Calculated properties

Within PBEsol, Si: the Si(001) surface with 1 C, 1 Si, 1 Sn and 2 H added, structure c4a439 is found to have an energy relative to the starting structure of -0.01 eV.